With RPA, on RPBE's structures, we obtain for the (10-10) surface plane of kotulskite (palladium monotelluride) (sites: 1) an adsorption energy of OOH in the RPA of 4.42 eV.